First-principles data

Q: What does ωB97M-V with measured sublimation enthalpies give for the reaction NiCp2(g) + 10 H2O2(g) → Ni(s) + 10 CO2(g) + 15 H2(g) (remark: this method missed its lab check)?
A: The ΔH_298K for the reaction is -29.41 eV.

Q: What does ωB97M-V with measured sublimation enthalpies and rev-vdW-DF2's formation energy of the solid give for the reaction 6 AlH3(N(CH3)3)(g) + RuO4(g) → RuAl6(s) + 6 N(CH3)3(g) + 5 H2(g) + 4 H2O(g) (remark: this method missed its lab check)?
A: The ΔH_298K for the reaction is -10.88 eV.

Q: What does CCSD(T) with measured sublimation enthalpies and rev-vdW-DF2's formation energy of the solid give for the reaction TaH3Cp2(g) + 4 SiH3Cl(g) → TaSi2(s) + 2 CpH(g) + 2 SiH2Cl2(g) + 9/2 H2(g)?
A: The ΔH_298K for the reaction is -0.91 eV.

Q: What does ωB97M(2) with measured sublimation enthalpies and rev-vdW-DF2's formation energy of the solid give for the reaction Ru(EtCp)2(g) + 5/6 [AlH(CH3)2]3(g) → RuAl(s) + 3/2 AlH2(CH3)(g) + 2 cyclo[C(CHCH3)CHCHCHCH](g) + 7/4 C2H4(g) + 5/2 H2(g) (remark: the same calculation in ωB97M-V missed its lab check)?
A: The ΔH_298K for the reaction is 6.09 eV.

Task: estimate the CCSD(T) with measured sublimation enthalpies and rev-vdW-DF2's formation energy of the solid result for 5 Mo(N(CH3)2)4 + 3 SiH3CH3 → Mo5Si3 + 20 CH3NCH2 + 13 H2 + 3 CH4 (Mo5Si3 solid, all other species gaseous).
Answer: ΔH_298K for the reaction 5.33 eV

Task: estimate the ωB97M-V with measured sublimation enthalpies and rev-vdW-DF2's formation energy of the solid result for 5 TiI4 + 23 SiCl4 + 16 H2 → Ti5Si3 + 20 SiCl3I + 32 HCl (Ti5Si3 solid, all other species gaseous) (remark: this method missed its lab check).
Answer: ΔH_298K for the reaction 22.43 eV

Q: What does ωB97M-V with measured sublimation enthalpies and rev-vdW-DF2's formation energy of the solid give for the reaction 2 Ni(acac)2(g) + 7 Al(CH3)3(g) + 13/2 H2(g) → Ni2Al3(s) + 4 Al(acac)(CH3)2(g) + 13 CH4(g) (acac: acetylacetonate) (remark: this method missed its lab check)?
A: The ΔH_298K for the reaction is -20.18 eV.

Q: What does ωB97M-V with measured sublimation enthalpies and rev-vdW-DF2's formation energy of the solid give for the reaction Mo((CH3)3CN)2(N(CH3)2)2(g) + 4 SiH3Cl(g) → MoSi2(s) + (CH3)3CNH2(g) + CH3C(CH2)CH3(g) + 2 CH3NCH2(g) + 2 SiCl2(g) + 13/2 H2(g) + 1/2 N2(g) (remark: this method missed its lab check)?
A: The ΔH_298K for the reaction is 1.48 eV.